First-principles data

initially clean Cu(110) with 8.4 Cl atoms added per nm², recoil ejection of CuCl from the surface, outward-normal kick to the whole CuCl group incl. shared ligands, 7 Cu-Cu, 1 Cu-Cl and 2 Cl-Cu bonds to the surface, Cu 1.82 Å below the highest atom, 0.72 nm² cell, 0 K, single trajectory at 5.587 eV recoil
functional: r2SCAN molecular dynamics
sphere-integrated magnetic moment on the CuCl fragment after 16.34 fs: 0.00 μB
sphere-integrated magnetic moment on the CuCl fragment after 33.98 fs: 0.00 μB
sphere-integrated magnetic moment on the CuCl fragment after 51.83 fs: 0.00 μB
sphere-integrated magnetic moment on the CuCl fragment after 71.16 fs: 0.00 μB
sphere-integrated magnetic moment on the CuCl fragment after 91.88 fs: 0.00 μB
sphere-integrated magnetic moment on the CuCl fragment after 114.77 fs: 0.00 μB